Computed values

DFT-PBEsol gives Zr4GaZnC2 (zirconium gallium zinc carbide) (P-6m2) (remark: without LO-TO splitting) a highest optical phonon frequency at Γ of 574 cm-1.